DFT results

Compound, Case, Method, Peak restoring force F_max on MoF [eV/Å], Upward displacement of the MoF at maximum restoring force [Å], "MoF desorption angle, measured from the normal as it comes clear [degrees]", Lateral kinetic energy of MoF as it clears the surface [eV], ro-vibrational KE of MoF upon detachment from the surface [eV], Lattice kinetic energy as the departing MoF clears the slab [eV]
"initially bare Mo(100), then modified (added F: 5.1 per nm²)", "recoil ejection of MoF from the surface, kick along the outward normal to the group MoF as a whole with ligands that it shared with its neighbours, which has 9 Mo-Mo and 1 F-Mo bonds to the surface and whose Mo lies 1.48 Å below the highest atom, 0.79 nm² cell at 0 K, one trajectory after a recoil of 7.331 eV", r2SCAN molecular dynamics, 3.36, 0.45, 13, 0.02, 0.16, 0.17